Crystal, Case, Method, Remark, Result
the reaction SiCl3I* → SiCl3* + I* on Si/Ti-terminated C54-TiSi2(131) (axes a < b < c), -, RPBE//rev-vdW-DF2, an adsorbate has partly split; it probably has a faster way to split, energy barrier for the surface reaction from the adsorbed initial state 0.07 eV
the reaction MoH2Cp2* → MoH2(Cp)* + (Cp)* on Mo(110) precovered with 4.6 H per nm², 1.75 nm² cell, optB88-vdW//rev-vdW-DF2, "the same calculation in rev-vdW-DF2 missed its lab check on clean surfaces' barriers; an adsorbate's ring lies on the surface, and has nearly left its metal", energy barrier for the surface reaction from the adsorbed initial state 0.19 eV
the reaction SiI3CH2CHCH2* → CH2CHCH2* + SiI3* on Co/Si-terminated CoSi2(110), -, optB88-vdW//rev-vdW-DF2, the same calculation in rev-vdW-DF2 missed its lab check, energy barrier for the surface reaction from the adsorbed initial state 1.22 eV; transition-state energy referenced to the vapour-phase reactant -0.61 eV
reaction Ni(CH2CHCH2)(Cp)* → Ni(CH2CHCH2)* + (Cp)* on Al-terminated Ni2Al3(10-11), -, optB88-vdW//rev-vdW-DF2, the same calculation in rev-vdW-DF2 missed its lab check; DFT didn't follow the whole path, energy barrier for the surface reaction from the adsorbed initial state 0.52 eV; transition-state energy referenced to the vapour-phase reactant -0.75 eV